Relaxed structures from a DFT study of N on P's site next to a vacancy of In in InP (F-43m)

They can include metastable forms, forms that only their symmetry keeps from distorting, and reference structures, such as a clean host or a free molecule. Many lattices were held, and may come from another functional. Learned potentials proposed many of the starting structures, and made any amorphous part.

A supercell with the defect (107 In, 1 N and 107 P atoms, charge -3), relaxed in r2SCAN:
215
Lattice="0 0 17.7201 0 17.7203 0 -17.7203 0 0" pbc="T T T"
In -8.85 2.939 0
In -17.716 5.866 -0.002
In -11.835 5.886 0.006
In -14.781 8.871 -0.001
In -8.861 8.858 0.004
In -2.933 8.868 0.005
In -5.884 11.837 0.022
In -0.003 11.871 0
In -8.852 14.788 0.005
In -5.849 17.718 0.002
In -14.881 2.839 0.078
In -2.768 14.952 0.226
P -16.471 1.26 1.24
P -4.32 1.414 1.468
P -10.343 1.473 1.471
P -13.323 4.398 1.451
P -7.346 4.396 1.48
P -1.465 4.388 1.467
P -16.247 7.378 1.471
P -10.344 7.376 1.478
P -4.416 7.377 1.473
P -7.381 10.34 1.478
P -13.324 10.375 1.479
P -1.478 10.365 1.476
P -10.346 13.307 1.472
P -4.401 13.32 1.461
P -16.307 13.402 1.465
P -7.356 16.243 1.477
P -13.338 16.257 1.463
N -1.667 16.055 1.666
In -14.886 0.102 2.825
In -17.622 2.841 2.83
In -0.226 14.953 2.767
In -2.768 17.494 2.768
In -11.84 2.948 2.943
In -5.827 2.884 2.916
In -14.772 5.882 2.943
In -8.843 5.882 2.936
In -2.923 5.873 2.923
In -11.838 8.878 2.936
In -5.897 8.852 2.945
In -0.006 8.869 2.932
In -8.87 11.826 2.943
In -14.838 11.894 2.914
In -11.852 14.801 2.919
In -8.852 17.715 2.932
In -2.965 11.845 2.963
In -5.876 14.757 2.964
P -1.468 1.415 4.32
P -16.307 16.256 4.319
P -13.324 1.458 4.394
P -7.362 1.466 4.411
P -16.263 4.4 4.397
P -10.336 4.42 4.418
P -4.412 4.411 4.412
P -13.3 7.385 4.418
P -7.379 7.372 4.424
P -1.473 7.378 4.416
P -10.349 10.343 4.423
P -4.433 10.333 4.432
P -16.255 10.359 4.41
P -13.311 13.309 4.411
P -7.389 13.289 4.431
P -1.463 13.32 4.4
P -10.346 16.249 4.413
P -4.401 16.259 4.4
In -0.003 -0.001 5.849
In -2.916 2.884 5.828
In -14.838 14.806 5.826
In -11.838 0.009 5.878
In -8.847 2.936 5.883
In -14.77 2.951 5.878
In -17.713 5.883 5.88
In -11.815 5.907 5.888
In -5.889 5.883 5.889
In -14.785 8.875 5.883
In -8.864 8.858 5.892
In -2.947 8.852 5.896
In -11.839 11.832 5.888
In -5.913 11.81 5.91
In -0.023 11.837 5.883
In -8.871 14.777 5.894
In -2.965 14.757 5.876
In -5.884 17.698 5.884
P -1.479 4.396 7.347
P -13.324 16.242 7.346
P -16.251 1.47 7.359
P -10.337 1.468 7.369
P -4.411 1.466 7.363
P -13.292 4.429 7.372
P -7.375 4.416 7.376
P -16.252 7.384 7.369
P -10.338 7.382 7.38
P -4.424 7.371 7.38
P -13.304 10.345 7.375
P -7.39 10.33 7.39
P -1.479 10.34 7.381
P -16.255 13.31 7.361
P -10.349 13.297 7.377
P -4.433 13.288 7.387
P -7.381 16.242 7.38
P -1.478 16.244 7.356
In -14.781 0.001 8.849
In -5.883 2.936 8.848
In -2.936 5.882 8.845
In -14.785 11.838 8.845
In -11.838 14.784 8.843
In -11.816 2.946 8.85
In 0.001 2.939 8.851
In -14.776 5.904 8.851
In -8.853 5.898 8.853
In -11.823 8.867 8.853
In -5.893 8.857 8.863
In -0.006 8.858 8.862
In -8.864 11.828 8.862
In -2.947 11.824 8.868
In -5.897 14.775 8.868
In -0.006 14.788 8.851
In -8.861 17.716 8.862
In -2.933 17.715 8.853
P -13.295 1.476 10.334
P -7.367 1.467 10.339
P -1.47 1.472 10.344
P -16.245 4.425 10.335
P -10.334 4.425 10.335
P -4.416 4.418 10.338
P -13.295 7.386 10.335
P -7.379 7.381 10.339
P -1.477 7.374 10.346
P -10.338 10.34 10.338
P -4.424 10.34 10.349
P -16.252 10.351 10.336
P -13.3 13.303 10.335
P -7.379 13.296 10.348
P -1.473 13.304 10.342
P -16.247 16.249 10.342
P -10.344 16.242 10.344
P -4.416 16.247 10.343
In -5.877 0.007 11.84
In -14.788 2.932 11.837
In -8.85 2.946 11.817
In -2.941 2.945 11.842
In -11.819 5.901 11.819
In -5.888 5.905 11.815
In -0.006 5.884 11.837
In -14.775 8.87 11.816
In -8.853 8.867 11.822
In -2.936 8.876 11.838
In -17.713 11.84 11.837
In -11.814 11.832 11.813
In -5.889 11.831 11.838
In -14.772 14.777 11.839
In -8.843 14.784 11.838
In -2.923 14.797 11.847
In -11.835 17.714 11.834
In -17.716 0.002 11.854
P -16.243 1.475 13.325
P -10.334 1.475 13.296
P -4.391 1.454 13.325
P -13.292 4.427 13.293
P -7.369 4.426 13.294
P -1.449 4.394 13.326
P -16.245 7.385 13.296
P -10.334 7.385 13.295
P -4.416 7.382 13.302
P -13.292 10.349 13.291
P -7.375 10.344 13.304
P -1.479 10.373 13.324
P -16.263 13.324 13.32
P -10.336 13.302 13.3
P -4.412 13.308 13.309
P -7.347 16.241 13.324
P -13.322 16.269 13.322
P -1.466 16.253 13.332
In -8.85 0 14.781
In -11.837 2.931 14.789
In -5.874 2.949 14.772
In -14.788 5.883 14.788
In -8.85 5.903 14.774
In -2.941 5.878 14.775
In -11.816 8.87 14.774
In -5.883 8.872 14.784
In 0.001 8.869 14.781
In -14.77 11.843 14.769
In -8.847 11.837 14.784
In -2.916 11.892 14.836
In -11.84 14.778 14.772
In -5.827 14.804 14.836
In -2.822 0.096 14.886
In -0.075 2.836 14.884
In -17.623 14.891 14.879
In -14.881 17.642 14.881
P -13.327 1.476 16.244
P -16.243 4.395 16.245
P -10.334 4.424 16.245
P -13.295 7.386 16.244
P -1.47 7.377 16.248
P -16.251 10.361 16.25
P -10.343 16.25 16.247
P -7.359 1.469 16.251
P -4.391 4.395 16.266
P -7.367 7.381 16.253
P -10.337 10.352 16.252
P -4.411 10.357 16.254
P -13.324 13.327 16.262
P -7.362 13.309 16.254
P -1.468 13.401 16.304
P -4.32 16.252 16.306
P -1.233 1.249 16.472
P -16.471 16.48 16.46
In -2.822 2.834 17.624
In -14.886 14.896 17.618
In -11.854 0.003 17.717
In -5.877 5.881 17.713
In -11.839 11.842 17.711
